Calculated properties

Compound & Space group & Case & Functional & Remark & Height of the crossing point above the initial-state minimum in the configuration coordinate diagram, hole capture at q = 0 [eV] \\
\hline
alpha-quartz silica & #154 & Ir substitutional on Si, net spin 2 μB at charge +1 and 3 μB at charge 0, in a metastable form at charge +1 & HSE06 hybrid DFT & from an extrapolated curve; such barriers missed their lab check, and real ones can be far lower & 0.09 \\